HSE06 run on α-alumina, La_Al-C_Al complex, charge -2, spin 1/2, about C1 symmetry, nucleus: La with 10 O at 2.13 to 3.09 Å and 1 C at 2.78 Å, part of the defect, 2.78 Å from the atom with the most spin (remark: the isotropic part lacks core polarization) finished: A_iso(¹³⁹La) = -8.91 MHz, anisotropic HF constant b of ¹³⁹La (defined by A∥ = a + 2b) = 1.90 MHz
transition-state theory with Eckart tunneling on CCSD(T)//ωB97X-D3(BJ) run on gas-phase abstraction reaction of Si(CH₃)₄ with NH₂ to give Si(CH₂)(CH₃)₃ and NH₃ (remark: this method's rates of abstraction were about tenfold off measurements) finished: log10 k at 100 °C (high-pressure limit, k in cm³ molecule⁻¹ s⁻¹) = -16.5, log10 k at 200 °C (high-pressure limit, k in cm³ molecule⁻¹ s⁻¹) = -15.8, log10 k at 300 °C (high-pressure limit, k in cm³ molecule⁻¹ s⁻¹) = -15.2, log10 k at 400 °C (high-pressure limit, k in cm³ molecule⁻¹ s⁻¹) = -14.8
r2SCAN run on ruthenium monosilicide [Pm3̄m], helium trapped by the ruthenium vacancy, helium with 8 Si and 6 Ru in its coordination shell (remark: not checked against measurements) finished: interstitial He–vacancy binding energy without zero-point correction (positive = attractive) = 4.33 eV, interstitial He–vacancy binding energy including zero-point energy (positive = attractive) = 4.34 eV
r2SCAN molecular dynamics run on initially bare W(110), then modified (added O: 10.6 per nm²), recoil ejection of W from the surface, kick along the outward normal to the W atom, which has 10 W-W and 3 W-O bonds to the surface and lies 1.16 Å below the highest atom, 0.85 nm² cell at 0 K, one trajectory after a recoil of 17.97 eV finished: ΔE_pot(t = 107.4 fs) = 12.21 eV, ΔE_pot(t = 132.34 fs) = 13.35 eV, ΔE_pot(t = 164.15 fs) = 13.75 eV, ΔE_pot(t = 198.2 fs) = 14.54 eV, ΔE_pot(t = 233.77 fs) = 14.03 eV
r2SCAN with semicore states run on non-crystalline In–Ga–Zn oxide with [In]:[Ga]:[Zn] = 1:4:1, In atom (bonded to 6 O at 2.05 to 2.40 Å), pristine structure from quench run 5 (remark: such values missed their lab check, which had only other elements; a learned potential made the glass) finished: C_Q (e²qQ/h) of ¹¹⁵In = -299 MHz
collision-limit rate theory on CCSD(T)//ωB97X-D3(BJ) run on gas-phase formation of Ti(CH₃O)₄ and HBr from Ti(CH₃O)₃Br and CH₃OH by protonolysis (remark: the same calculation in ωB97M-V missed its lab check on rates; no saddle was found, and the real rate may be far lower; a second search found a slower path, over a saddle) finished: upper limit to log₁₀ k at 100 °C (high-pressure limit, k in cm³ molecule⁻¹ s⁻¹) = -15.3, upper limit to log₁₀ k at 200 °C (high-pressure limit, k in cm³ molecule⁻¹ s⁻¹) = -14.2, upper limit to log₁₀ k at 300 °C (high-pressure limit, k in cm³ molecule⁻¹ s⁻¹) = -13.5, upper limit to log₁₀ k at 400 °C (high-pressure limit, k in cm³ molecule⁻¹ s⁻¹) = -13.0
LDA run on monoclinic HfO₂ of space group P21/c doped with Al (3.12% of cation sites) and Y (3.12% of cation sites), compensated by vacancies on 1.56% of O sites, unstressed, disorder represented by a single Hf₃₀AlYO₆₃ quasirandom cell (remark: not checked against measurements) finished: energy relative to the polar orthorhombic Pca2_1 phase = -49.0 meV per formula unit
HSE06-D3(BJ)//r2SCAN+rVV10 run on (111) CdF₂, reaction CdI* + F* + HI(g) → CdI2* + HF(g) at a top Cd atom (originally bonded to 7 F), surface unit cell of 1.50 nm² (remark: not checked against measurements; a state may be metastable) finished: ΔE_rxn for the ligand-uptake step = -1.35 eV